| Compound | Space group | System | Theory | Remark | Electron affinity [eV] | experiment |
|---|---|---|---|---|---|---|
| ordered Mg₀.₈Zn₀.₂O | C2/m | (100) face, slab thickness = 4.3 Å | DFT-PBEsol | - | 3.91 | - |
| As₂Se₃ (arsenic triselenide) | - | neutral arsenic vacancy in a sheet, 30-site supercell | HSEsol | doubtful | 4.47 | - |
| ZnS (zinc sulfide) | - | thin film exposing the (110) face, thickness ~10 Å, O replacing the outermost S atoms | DFT (LDA) | - | 4.65 | - |
| hexagonal-diamond Ge | P63/mmc | (11-20) surface, 10.0 Å film, hydrogen-capped | hybrid DFT (HSE06) | - | 3.15 | - |
| CaCdBr₄ | - | isolated sheet | r2SCAN+D4 | - | 3.91 | - |
| Rb₂CO₃ (rubidium carbonate) | P6₃/mcm | (101̄1) face, slab thickness = 4.1 Å | revPBE | - | 0.80 | - |
| Janus PtSSe | P3m1 | sheet, 2 layers | DFT (r2SCAN) | doubtful | 5.49 | - |
| LiInAsCl | R3m | (11-20) surface, 8.4 Å film | revPBE | - | 3.50 | - |
| wurtzite aluminum nitride | P6₃mc | (101̄0) face, slab thickness = 10.8 Å | rSCAN | - | 2.85 | AlN (wurtzite, P63mc): electron affinity = 1.9 eV (298 K) |
| ordered K₀.₅Na₀.₅I | R3̄m | (112̄0) face, slab thickness = 4.7 Å | PW91 | - | 1.34 | - |
| BiSbTe₃ | P2/m | isolated sheet, 1L nanosheet | hybrid DFT (HSE06) | - | 4.18 | - |
| monoclinic zirconia | - | (001) face, slab thickness = 10.4 Å | PBE0@PBE | - | 2.43 | ZrO2 (phase not stated): electron affinity = 2.5 eV |